DFT results

Within r2SCAN, 2H-ScCuO2 [P63/mmc] (-2% strain applied along the [1-100] axis) is found to have a ⟨ε⊥⟩ of 0.450 %.

Within HSE06+D3, LaFBr2 [P63/mmc] (-1.5% strain applied along the [11-20] axis) is found to have a ⟨ε⊥⟩ of 0.455 %.

YVO4 [I41/amd] (+0.5% uniaxial strain along [001]) was studied in r2SCAN, where its ⟨ε⊥⟩ equals -0.148 %.

C40 chromium disilicide (+3% strain applied along the [11-20] axis) was studied in HSE06, where its ⟨ε⊥⟩ equals -0.451 %.

Hg5Se4Te [R3m] (-2.4% strain applied along the [0001] axis) was studied in r2SCAN, where its ⟨ε⊥⟩ equals 0.751 %.

Within PBEsol, CoMn3Ni4 [P4/mmm] (+2.4% strain applied along the [110] axis) (remark: not the ground state) is found to have a ⟨ε⊥⟩ of -0.808 %.

Within r2SCAN, hexagonal zinc metatitanate (+1.5% strain applied along the [0001] axis) is found to have a ⟨ε⊥⟩ of -0.320 %.

bromellite (beryllia) (+2.4% strain applied along the [1-100] axis) was studied in r2SCAN, where its ⟨ε⊥⟩ equals -0.428 %.

Ga3BP4 [R3m] (+1% strain applied along the [0001] axis) was studied in r2SCAN, where its ⟨ε⊥⟩ equals -0.184 %.

SrPb3S4 [R-3m] (+1% strain applied along the [1-100] axis) was studied in r2SCAN, where its ⟨ε⊥⟩ equals -0.299 %.

Within PBEsol, BaAl2O4 [C2] (-2.4% uniaxial strain along [001]) is found to have a ⟨ε⊥⟩ of 0.970 %.

SiGe4C [P3m1] (+2.25% strain applied along the [1-100] axis) was studied in r2SCAN, where its ⟨ε⊥⟩ equals -0.482 %.